According to HSE, a V_O–2H complex near the o-Hf$_{0.5}$Zr$_{0.5}$O$_{2}$(100)/a-SiO$_{2}$ interface (1.9 Å into the amorphous SiO2 from interface 1) (remark: one site in one model; the passivant doesn't stay bonded at the defect; this method missed its lab check) has a CTL (+2/0) relative to the o-Hf$_{0.5}$Zr$_{0.5}$O$_{2}$ VBM of 3.67 eV and a CTL (0/-2) relative to the o-Hf$_{0.5}$Zr$_{0.5}$O$_{2}$ VBM of 4.66 eV.
According to TASK, an interface-adjacent O vacancy for o-Hf$_{0.5}$Zr$_{0.5}$O$_{2}$(100) on a-Al$_{2}$O$_{3}$ (0.1 Å into the amorphous Al2O3 from interface 2, at a site bonded to 2 Al + 1 Hf + 1 Zr) (remark: one site in one model; the same calculation in HSE06 missed its lab check) has a CTL (0/-1) relative to the o-Hf$_{0.5}$Zr$_{0.5}$O$_{2}$ VBM of 4.68 eV.